Ni$_{3}$Se$_{2}$ (space group Cmcm) / DFT-r2SCAN / DOS within ~0.2 eV of E$_{F}$: 0.763 states/eV per atom